Calculated properties

DD-PBE0 on HSE06 geometries gives S replacing N paired with Zn replacing Al in w-AlN (charge +1, spin 1/2, about Cs symmetry, nucleus: Al with 4 N at 1.89 to 1.91 Å, 1.91 Å from the atom with the most spin) an e²qQ/h of ²⁷Al of 3.54 MHz and a site spin magnetisation (Voronoi-cell integration) of -0.004 electrons.

PBEsol on HSE06 geometries gives C replacing O paired with Hf replacing Al in α-Al₂O₃ (No. 167) (charge 0, spin 1/2, about C1 symmetry, nucleus: Al with 5 O at 1.87 to 2.06 Å and 1 C at 1.91 Å, 1.91 Å from the atom with the most spin) an e²qQ/h of ²⁷Al of -12.9 MHz and a site spin magnetisation (Voronoi-cell integration) of 0.006 electrons.